{"formula": "bare TiSi2(001) (C54 phase) vs OH-terminated amorphous SiO2 (4.1 groups/nm²)", "case": "initial uptake of tetrakis(dimethylamido)molybdenum with no inhibitor, precursor partial pressure 10 Pa", "xc": "transition-state theory on r²SCAN+rVV10 (no better than guessing on published processes)", "remark": "this method missed its lab check on sticking probabilities; first steps on ideal surfaces, not a film's selectivity; one patch of a glass that a learned potential made; the slab has a lower form; this approach missed its lab check on selectivity; uptake on SiO2 may be too high; uptake on TiSi2(001) may be too high", "log10 of the uptake rate on TiSi2(001) over that on SiO2 (150 °C)": 0.0, "log10 of the uptake rate on TiSi2(001) over that on SiO2 (250 °C)": 0.0, "log10 of the uptake rate on TiSi2(001) over that on SiO2 (350 °C)": 0.0}